Calculated properties

Crystal, Case, Theory, Remark, Result
*BH2 → *BH + *H over Rh(111), -, harmonic transition-state theory on RPBE//rev-vdW-DF2, -, "log10 kf(200 °C) in s⁻¹ 13.0; log10 kf(300 °C) in s⁻¹ 13.0; log10 kf(400 °C) in s⁻¹ 13.1; log₁₀(k_−1/s⁻¹), reverse step, per site with θ = 1 for each reacting adsorbate, T = 300 °C 11.6"
reaction Ru(Me-amd)2(CO)2* + O* → Ru(Me-amd)2(CO)* + CO2* on Ru(10-11), "Me-amd: N,N'-dimethylacetamidinate", harmonic transition-state theory on r2SCAN+rVV10//rev-vdW-DF2, "the same calculation in rev-vdW-DF2 missed its lab check on barriers; only an estimate, as no saddle converged", "log10(kf/s⁻¹) at 200 °C, per site at unit coverages -6.6; log10(kf/s⁻¹) at 300 °C, per site at unit coverages -3.1; log10(kf/s⁻¹) at 400 °C, per site at unit coverages -0.7; log₁₀(k_−1/s⁻¹), reverse step, per site with θ = 1 for each reacting adsorbate, T = 300 °C 0.3"
*CH2N → *HCN + *H over Mo(110), -, harmonic transition-state theory on r2SCAN+rVV10//rev-vdW-DF2, the same calculation in rev-vdW-DF2 missed its lab check on barriers, "log10 kf(200 °C) in s⁻¹ 11.2; log10 kf(300 °C) in s⁻¹ 11.5; log10 kf(400 °C) in s⁻¹ 11.8; log₁₀(k_−1/s⁻¹), reverse step, per site with θ = 1 for each reacting adsorbate, T = 300 °C 3.0"
the reaction Sc(acac)2* → Sc(CH3C(O)CHC(CH2)O)(acac)* + H* on Al/Sc-terminated Al3Sc(111), acac: acetylacetonate, harmonic transition-state theory on RPBE//rev-vdW-DF2, -, "log10 kf(200 °C) in s⁻¹ 11.2; log10 kf(300 °C) in s⁻¹ 11.6; log10 kf(400 °C) in s⁻¹ 11.8; log₁₀(k_−1/s⁻¹), reverse step, per site with θ = 1 for each reacting adsorbate, T = 300 °C 6.9"
reaction Al(dmap)* → Al* + dmap* on Al/Ni-terminated NiAl(110), dmap: 1-dimethylamino-2-propoxide, harmonic transition-state theory on RPBE//rev-vdW-DF2, DFT didn't follow the whole path, "log10 kf(200 °C) in s⁻¹ -13.0; log10 kf(300 °C) in s⁻¹ -8.6; log10 kf(400 °C) in s⁻¹ -5.4; log₁₀(k_−1/s⁻¹), reverse step, per site with θ = 1 for each reacting adsorbate, T = 300 °C 8.0"
the reaction Mo(HF)(NH)* → Mo(NH)* + HF* on Mo/N-terminated β-Mo2N(001), -, harmonic transition-state theory on optB88-vdW//rev-vdW-DF2, the same calculation in rev-vdW-DF2 missed its lab check on barriers, log10 kf(200 °C) in s⁻¹ 8.9; log10 kf(300 °C) in s⁻¹ 9.6; log10 kf(400 °C) in s⁻¹ 10.1
the reaction AlH2(Cp)* → AlH(Cp)* + H* on Al-terminated θ-CuAl2(001), -, harmonic transition-state theory on optB88-vdW//rev-vdW-DF2, the same calculation in rev-vdW-DF2 missed its lab check on barriers; the saddle is mainly another motion than the bond's breaking, "log10 kf(200 °C) in s⁻¹ 6.8; log10 kf(300 °C) in s⁻¹ 8.0; log10 kf(400 °C) in s⁻¹ 8.8; log₁₀(k_−1/s⁻¹), reverse step, per site with θ = 1 for each reacting adsorbate, T = 300 °C 8.8; log10 of the fraction of gas-phase collisions with the surface that lead to reaction at 300 °C 0.0"
"H atom transfer from adsorbed SiH3OH to the Si-terminated (112) surface of tetragonal WSi2, leaving SiH2OH*", -, harmonic transition-state theory on r2SCAN+rVV10//rev-vdW-DF2, the same calculation in rev-vdW-DF2 missed its lab check on barriers, "log10 kf(200 °C) in s⁻¹ 7.6; log10 kf(300 °C) in s⁻¹ 8.3; log10 kf(400 °C) in s⁻¹ 8.8; log₁₀(k_−1/s⁻¹), reverse step, per site with θ = 1 for each reacting adsorbate, T = 300 °C -1.2; log10 of the fraction of gas-phase collisions with the surface that lead to reaction at 300 °C -2.2"
decomposition step of surface-bound cyclic CH2CH2CH2CHCH to cyclic CH2CH2CHCHCH plus adsorbed H on Al/Rh-terminated RhAl(110), -, harmonic transition-state theory on r2SCAN+rVV10//rev-vdW-DF2, the same calculation in rev-vdW-DF2 missed its lab check on barriers, "log10 kf(200 °C) in s⁻¹ 5.9; log10 kf(300 °C) in s⁻¹ 7.2; log10 kf(400 °C) in s⁻¹ 8.2; log₁₀(k_−1/s⁻¹), reverse step, per site with θ = 1 for each reacting adsorbate, T = 300 °C 6.8; log10 of the fraction of gas-phase collisions with the surface that lead to reaction at 300 °C 0.0"
the reaction NH3* + F* → NH2* + HF* on Ir(111) precovered with 7.8 F per nm², 1.03 nm² cell, harmonic transition-state theory on rev-vdW-DF2, "this method missed its lab check on clean surfaces' barriers; a lower path, on which other bonds change too, may exist; may be too fast, as any rise to the separated fragments isn't counted", "log10(kf/s⁻¹) at 200 °C, per site at unit coverages -4.4; log10(kf/s⁻¹) at 300 °C, per site at unit coverages -1.2; log10(kf/s⁻¹) at 400 °C, per site at unit coverages 1.0"
dissociation of adsorbed Si2Cl6 into SiCl2SiCl3* and Cl* on Si-terminated TaSi2(10-12), -, harmonic transition-state theory on rev-vdW-DF2, this method missed its lab check on barriers, "log10 kf(200 °C) in s⁻¹ 8.9; log10 kf(300 °C) in s⁻¹ 9.5; log10 kf(400 °C) in s⁻¹ 9.9; log₁₀(k_−1/s⁻¹), reverse step, per site with θ = 1 for each reacting adsorbate, T = 300 °C -1.4; log10 of the fraction of gas-phase collisions with the surface that lead to reaction at 300 °C -3.4"
"surface reaction SiHI2_ads → SiI2_ads + H_ads on CoSi2(110), Co/Si termination", -, harmonic transition-state theory on optB88-vdW//rev-vdW-DF2, the same calculation in rev-vdW-DF2 missed its lab check on barriers, log10 kf(200 °C) in s⁻¹ 10.7; log10 kf(300 °C) in s⁻¹ 11.1; log10 kf(400 °C) in s⁻¹ 11.4
H transfer from adsorbed CHNH to the Ni/Si-terminated NiSi(010) surface (unit cell with b < a < c) to give CNH* and H*, -, harmonic transition-state theory on r2SCAN+rVV10//rev-vdW-DF2, the same calculation in rev-vdW-DF2 missed its lab check on barriers, "log10 kf(200 °C) in s⁻¹ 0.4; log10 kf(300 °C) in s⁻¹ 2.6; log10 kf(400 °C) in s⁻¹ 4.2; log₁₀(k_−1/s⁻¹), reverse step, per site with θ = 1 for each reacting adsorbate, T = 300 °C 6.4"
H* + MoCl5* → HCl* + MoCl4* on Si-terminated tetragonal MoSi2(112), -, harmonic transition-state theory on optB88-vdW//rev-vdW-DF2, "the same calculation in rev-vdW-DF2 missed its lab check on barriers; only an estimate, as no saddle converged", "log10(kf/s⁻¹) at 200 °C, per site at unit coverages -5.5; log10(kf/s⁻¹) at 300 °C, per site at unit coverages -2.0; log10(kf/s⁻¹) at 400 °C, per site at unit coverages 0.4; log₁₀(k_−1/s⁻¹), reverse step, per site with θ = 1 for each reacting adsorbate, T = 300 °C 6.1"
conversion of Mo(CH3C(CH2)(CH3)N) to Mo plus CH3C(CH2)(CH3)N (all adsorbed) on a Mo5Si3(110) slab terminated by Si atoms, -, harmonic transition-state theory on optB88-vdW//rev-vdW-DF2, the same calculation in rev-vdW-DF2 missed its lab check on barriers, "log10 kf(200 °C) in s⁻¹ 2.3; log10 kf(300 °C) in s⁻¹ 4.0; log10 kf(400 °C) in s⁻¹ 5.2; log₁₀(k_−1/s⁻¹), reverse step, per site with θ = 1 for each reacting adsorbate, T = 300 °C 8.7"
elementary step SiH4* → SiH3* + H* on the Si-terminated (210) surface of TiSi (cell with b < c < a), -, harmonic transition-state theory on RPBE//rev-vdW-DF2, -, "log10 kf(200 °C) in s⁻¹ 10.9; log10 kf(300 °C) in s⁻¹ 11.4; log10 kf(400 °C) in s⁻¹ 11.7; log₁₀(k_−1/s⁻¹), reverse step, per site with θ = 1 for each reacting adsorbate, T = 300 °C 11.3; log10 of the fraction of gas-phase collisions with the surface that lead to reaction at 300 °C -1.1"
conversion of Ti(CH3C(CH3)O) to Ti plus CH3C(CH3)O (all adsorbed) on an Al3Ti(110) slab terminated by Al atoms, -, harmonic transition-state theory on rev-vdW-DF2, this method missed its lab check on barriers, "log10 kf(200 °C) in s⁻¹ -3.0; log10 kf(300 °C) in s⁻¹ -0.3; log10 kf(400 °C) in s⁻¹ 1.7; log₁₀(k_−1/s⁻¹), reverse step, per site with θ = 1 for each reacting adsorbate, T = 300 °C 8.9"
CH3C(CH2)(CH3)NH2* dissociation into CH3C(CH2)CH3* and NH2* on Cu(111), -, harmonic transition-state theory on RPBE//rev-vdW-DF2, -, "log10 kf(200 °C) in s⁻¹ 4.6; log10 kf(300 °C) in s⁻¹ 6.4; log10 kf(400 °C) in s⁻¹ 7.7; log₁₀(k_−1/s⁻¹), reverse step, per site with θ = 1 for each reacting adsorbate, T = 300 °C 4.5"
dissociation of adsorbed CH3C(C)O into adsorbed CH3CC and adsorbed O on the Ru/Si-terminated (110) surface of CsCl-type RuSi, -, harmonic transition-state theory on rev-vdW-DF2, "this method missed its lab check on barriers; the barrier may be far too high, as the path may not begin at the reactant's lowest pose", "log10 kf(200 °C) in s⁻¹ 5.3; log10 kf(300 °C) in s⁻¹ 6.7; log10 kf(400 °C) in s⁻¹ 7.7; log₁₀(k_−1/s⁻¹), reverse step, per site with θ = 1 for each reacting adsorbate, T = 300 °C 5.6"
TiF* → Ti* + F* on Al-terminated γ-TiAl(110), -, harmonic transition-state theory on optB88-vdW//rev-vdW-DF2, the same calculation in rev-vdW-DF2 missed its lab check on barriers, "log10 kf(200 °C) in s⁻¹ 1.6; log10 kf(300 °C) in s⁻¹ 3.4; log10 kf(400 °C) in s⁻¹ 4.7; log₁₀(k_−1/s⁻¹), reverse step, per site with θ = 1 for each reacting adsorbate, T = 300 °C 10.5"
the reaction C6H6* + O* → cyclo[CCHCHCHCHCH]* + OH* on W(110), -, harmonic transition-state theory on r2SCAN+rVV10//rev-vdW-DF2, the same calculation in rev-vdW-DF2 missed its lab check on barriers, "log10(kf/s⁻¹) at 200 °C, per site at unit coverages -3.1; log10(kf/s⁻¹) at 300 °C, per site at unit coverages -0.3; log10(kf/s⁻¹) at 400 °C, per site at unit coverages 1.7; log₁₀(k_−1/s⁻¹), reverse step, per site with θ = 1 for each reacting adsorbate, T = 300 °C 11.0"
"surface reaction CH3CCH3_ads → CH3CCH2_ads + H_ads on CoSi(100), Co/Si termination", -, harmonic transition-state theory on optB88-vdW//rev-vdW-DF2, the same calculation in rev-vdW-DF2 missed its lab check on barriers, "log10 kf(200 °C) in s⁻¹ 11.1; log10 kf(300 °C) in s⁻¹ 11.5; log10 kf(400 °C) in s⁻¹ 11.8; log₁₀(k_−1/s⁻¹), reverse step, per site with θ = 1 for each reacting adsorbate, T = 300 °C 9.5"
reaction iPr-dad* → CH3CH(CH3)NCHCNCH(CH3)CH3* + H* on Si-terminated NiSi2(111), "iPr-dad: 1,4-diisopropyl-1,4-diazabutadiene", harmonic transition-state theory on optB88-vdW//rev-vdW-DF2, the same calculation in rev-vdW-DF2 missed its lab check on barriers, "log10 kf(200 °C) in s⁻¹ 0.8; log10 kf(300 °C) in s⁻¹ 2.9; log10 kf(400 °C) in s⁻¹ 4.4; log₁₀(k_−1/s⁻¹), reverse step, per site with θ = 1 for each reacting adsorbate, T = 300 °C 7.0; log10 of the fraction of gas-phase collisions with the surface that lead to reaction at 300 °C 0.0"
the reaction Ta(NH3)Br2* → Ta(HBr)(NH2)Br* on N-terminated ε-TaN(10-11), -, harmonic transition-state theory on optB88-vdW//rev-vdW-DF2, "the same calculation in rev-vdW-DF2 missed its lab check on barriers; a lower path, on which other bonds change too, may exist; the barrier may be too low, as DFT didn't follow the whole path", log10 kf(200 °C) in s⁻¹ -8.2; log10 kf(300 °C) in s⁻¹ -4.6; log10 kf(400 °C) in s⁻¹ -2.1; log10 kr (s⁻¹) for the reverse reaction at 300 °C 6.1
reaction TiCl4* + SiCl3* → TiCl3* + SiCl4* on Si-terminated C49-TiSi2(021) (axes a < c < b), -, harmonic transition-state theory on optB88-vdW//rev-vdW-DF2, "the same calculation in rev-vdW-DF2 missed its lab check on barriers; the path may rise further; only an estimate, as no saddle converged; further bonds break past the saddle", "log10(kf/s⁻¹) at 200 °C, per site at unit coverages 12.1; log10(kf/s⁻¹) at 300 °C, per site at unit coverages 12.1; log10(kf/s⁻¹) at 400 °C, per site at unit coverages 12.1"
dissociation of adsorbed SiH2CH3 into SiHCH3* and H* on Si-terminated NbSi2(10-12), -, harmonic transition-state theory on rev-vdW-DF2, this method missed its lab check on barriers; further bonds break past the saddle, "log10 kf(200 °C) in s⁻¹ 13.0; log10 kf(300 °C) in s⁻¹ 13.0; log10 kf(400 °C) in s⁻¹ 13.0; log₁₀(k_−1/s⁻¹), reverse step, per site with θ = 1 for each reacting adsorbate, T = 300 °C 9.6"
dissociation of adsorbed CH3CHCH into CH3CCH* and H* on Al-terminated Al3Ta(110), -, harmonic transition-state theory on RPBE//rev-vdW-DF2, -, "log10 kf(200 °C) in s⁻¹ -1.9; log10 kf(300 °C) in s⁻¹ 0.5; log10 kf(400 °C) in s⁻¹ 2.2; log₁₀(k_−1/s⁻¹), reverse step, per site with θ = 1 for each reacting adsorbate, T = 300 °C 7.3"
reaction ZrI2* + H* → ZrI* + HI* on Si-terminated ZrSi2(021) (axes c < a < b), -, harmonic transition-state theory on optB88-vdW//rev-vdW-DF2, "the same calculation in rev-vdW-DF2 missed its lab check on barriers; probably too high; only an estimate, as no saddle converged", "log10(kf/s⁻¹) at 200 °C, per site at unit coverages -10.7; log10(kf/s⁻¹) at 300 °C, per site at unit coverages -6.3; log10(kf/s⁻¹) at 400 °C, per site at unit coverages -3.2; log₁₀(k_−1/s⁻¹), reverse step, per site with θ = 1 for each reacting adsorbate, T = 300 °C 10.5"
dissociative splitting of O2(ads) to 2 O(ads) over Al-terminated RuAl (100), -, harmonic transition-state theory on r2SCAN+rVV10//rev-vdW-DF2, the same calculation in rev-vdW-DF2 missed its lab check on barriers; it probably has a faster way to split; the saddle is mainly another motion than the bond's breaking, "log10 kf(200 °C) in s⁻¹ 11.6; log10 kf(300 °C) in s⁻¹ 11.8; log10 kf(400 °C) in s⁻¹ 11.8; log₁₀(k_−1/s⁻¹), reverse step, per site with θ = 1 for each reacting adsorbate, T = 300 °C -20.4; log10 of the fraction of gas-phase collisions with the surface that lead to reaction at 300 °C 0.0"